First-principles data

According to r2SCAN, Zr6MnTe2 in P-62m has a relative area of the {0001} form in the equilibrium morphology of 3.1 %. At the r2SCAN level, the praseodymium indate (10-10) surface in P6<sub>3</sub>cm shows a specific surface energy of 1.06 J m-2. At the r2SCAN level, Sc<sub>4</sub>GeTe<sub>4</sub> in C2/m shows an energy cost of the most favourable interchange of two atoms of different species of 1.09 eV. At the a search for surface states (r²SCAN) level, Cu<sub>2</sub>MgSiS<sub>4</sub> in Pmn2<sub>1</sub> shows a calculated extent of unoccupied surface states into the band gap of 0.00 eV, a calculated extension of filled surface states into the gap from the valence band edge of 0.00 eV and a calculated total extent of surface states into the band gap of 0.00 eV. At the HSE06 level, Na<sub>2</sub>HgO<sub>2</sub> in I4/mmm shows a net spin moment of 0.00 μ_B/atom. At the r2SCAN level, Cr3Si-type trimolybdenum silicide (species: O2) shows a −ΔE<sub>rxn</sub> for O<sub>2</sub> uptake of 7.75 eV per molecule and an O<sub>2</sub> mass uptake (step 1) of 10.1 %. At the r2SCAN level, CrIrO<sub>4</sub> in I4<sub>1</sub>md shows a shear modulus μ of 109 GPa and a tensile modulus of 286 GPa. At the r2SCAN level, Mg<sub>2</sub>SnN in P6<sub>3</sub>/mmc shows a net spin moment of 0.00 μ_B/atom. According to r2SCAN, the Ba<sub>2</sub>CuWO<sub>6</sub> (101) surface in I4/mmm (remark: may be polar) has a specific surface energy of 1.02 J m-2. At the r²SCAN+D4 level, Bi3SbS6 in P21/m shows a net spin moment of 0.00 μ_B/atom. At the r2SCAN level, NiGaSn in I4/mmm shows a ρ of 7.82 g cm⁻³, a signed distance to the hull of all other phases (positive above) of 88 meV per atom, a cohesion energy of 3.78 eV per atom and a density of states at the Fermi energy of 0.32 per eV per atom. At the r2SCAN level, the (210) surface of Mg2GeN2 in P42/mbc shows a specific surface energy of 1.16 J m-2. According to r²SCAN, against HSE06's band edges, interstitial Si in weberite-type La<sub>3</sub>TaO<sub>7</sub> has a donor level below the CBM of 0.44 eV and a trap depth of the deepest defect level, relative to the nearest band edge of 0.93 eV. According to r2SCAN, Hf<sub>3</sub>Pd<sub>12</sub>Hg in P4/mmm has a net spin moment of 0.00 μ_B/atom. According to r2SCAN, the Co<sub>3</sub>Al<sub>3</sub>Si<sub>4</sub> (111) surface in Im-3m (spin-paired calculation) has a vacuum work function of 4.54 eV. According to r2SCAN, the Ni2P2Sm (102) surface in #139 (nonmagnetic calculation) has a specific surface energy of 1.21 J m-2. At the HSE06 level, Ruddlesden-Popper Ba<sub>2</sub>ZrO<sub>4</sub> shows a calculated minimum direct energy gap of 4.81 eV, a ρ of 6.07 g cm⁻³ and a signed distance to the hull of all other phases (positive above) of -10 meV per atom. At the r2SCAN level, Sc<sub>2</sub>MgAl<sub>5</sub> in P4/mmm shows a mean atomic volume of 17.8 Å³ per atom. According to PBEsol, the (101) surface of Cr5Si3 in I4/mcm (no spin) has a vacuum work function of 4.61 eV. According to r2SCAN, interstitial O in HfTa<sub>2</sub>N in P4/nmm (remark: with one N atom pushed out of its site) has a ΔV<sub>rel</sub>(O_i) of 0.8 Å^3. At the r²SCAN+rVV10 level, CuZn<sub>2</sub>GaTe<sub>4</sub> in I-4 shows a crystal elongation from the Wulff construction of 1 and a weighted surface energy γ̄ (Wulff shape) of 0.50 J m-2. According to r2SCAN, Hf<sub>3</sub>Pd<sub>4</sub>As<sub>4</sub> in Immm has a mean atomic volume of 17.2 Å³ per atom. At the r2SCAN level, the Au<sub>2</sub>CdSn (001) surface in P2<sub>1</sub>/m (remark: perhaps lowered by a distortion) shows a specific surface energy of 0.62 J m-2. According to r2SCAN, TaAl2 in Pnma has a ρ of 8.13 g cm⁻³, a signed distance to the hull of all other phases (positive above) of 40 meV per atom, a cohesion energy of 5.36 eV per atom and a density of states at the Fermi energy of 0.42 per eV per atom. According to HSE06, SrSnGeO<sub>5</sub> in C2/c has a calculated electronic band gap of 4.35 eV. According to r2SCAN, the (110) surface of ScIr2In in Fm-3m has a specific surface energy of 1.77 J m-2. At the r²SCAN+rVV10 level, a neutral Te vacancy in Nd5Bi4Te in I4/m (remark: 4f moments left out) shows a change in net spin moment caused by a single vacancy of 0.00 Bohr magnetons. At the r2SCAN level, the SrMg<sub>5</sub>Al<sub>2</sub> (121) surface in Immm shows a specific surface energy of 0.75 J m-2. According to r2SCAN, monoclinic bismuth scandium oxide has a net spin moment of 0.00 μ_B/atom. At the r²SCAN+rVV10 level, YCr(BO<sub>3</sub>)<sub>2</sub> in R-3 shows a ρ of 4.25 g cm⁻³, a signed distance to the hull of all other phases (positive above) of 18 meV per atom and a cohesion energy of 6.76 eV per atom. At the r2SCAN level, half-Heusler TiRhSb shows a net spin moment of 0.00 μ_B/atom. At the HSE06 level, Li<sub>7</sub>VAs<sub>4</sub> in P4<sub>2</sub>/nmc shows a calculated minimum direct energy gap of 1.17 eV and a calculated E<sub>g</sub> (with SOC) of 1.17 eV.